{"formula": "TaOsAs (112) surface", "sg": "Pnma", "xc": "r²SCAN+rVV10", "WF [eV]": 4.7}